Simulation summary

optB88-vdW//rev-vdW-DF2 gives the reaction Al(N(CH3)2)3* → Al(N(CH3)2)2* + N(CH3)2* on Al-terminated RuAl(100) (remark: this method puts whole depositions too far uphill) a reaction energy E_rxn, non-interacting separate adsorbates of 0.36 eV. HSE06 on r2SCAN+rVV10 geometries gives the polar AbA BcB configuration of parallel bilayer WSe₂ (planes listed from the bottom, A/B/C for anions, vertical displacement field given as D/ε0, positive values point upward, atomic coordinates frozen) (remark: not checked against measurements) a calculated E_gap under a -2 V/nm applied field of 1.848 eV, a calculated E_gap under a 0 V/nm applied field of 1.929 eV and a calculated E_gap under a 2 V/nm applied field of 1.756 eV. PBEsol on r2SCAN geometries predicts that Na migration by the vacancy mechanism in Ir (Fm-3m) (on Ir's site, paired with a vacancy of Ir) (remark: the same calculation in r2SCAN missed its lab check on differences between solutes) has an activation energy of diffusion with equilibrium vacancies of 4.46 eV and an extrinsic diffusion activation energy (fixed vacancy concentration) of 2.62 eV. r2SCAN ΔSCF predicts that an O atom (bonded to 3 Al at 1.74 to 1.82 Å; 3.9 Å into the amorphous Al2O3 from the electrode's outer plane) in a stack of a-Al₂O₃ between two TiN(001) contacts (remark: atoms' shifts narrowly missed their lab check; one small model of the interface; the stack has a lower, rebuilt form; the shift's zero is unsure by a few tenths of an eV) has an O 1s peak shift toward higher binding energy from the average position in a-Al₂O₃ at 3 to 5.5 Å from the metal surface of 0.01 eV.